Calculated properties

crystal  case  theory  remark  ΔEr averaged over coverage from 0 to this value [eV]  interval-averaged reaction energy (coverage from 3.4/nm² to the current coverage) [eV]
I-adsorbed Ir(100) (θ = 6.8 I/nm², initially adsorbate-free surface)  reaction 1/2 I2(g) → I(surface), 1.18 nm² cell  r2SCAN+rVV10  this method missed its lab check  -2.14  -1.60